Computed values

| Formula | Space group | Functional | Result |
|---|---|---|---|
| K2TlVSe4 | I-42m | r2SCAN+rVV10 | ρ 4.57 g/cm^3; energy above the lowest-energy combination of other phases 19 meV per atom; cohesive energy 3.52 eV/atom |
| cubic HMnPd₃ | Pm3̄m | DFT (r2SCAN) | site magnetic moment (max.) 4.28 μB; net magnetization 0.86 T; magnitude of the spin polarisation of the Fermi-level density of states 28 %; E(lowest non-FM order) − E(FM) 12 meV per magnetic atom |